Computed values

Formula	Space group	Method	Surface energy γ [J m⁻²]
Sn6Mg2Na4B9N9Se16	#187	r2SCAN+rVV10, for its lowest face	0.12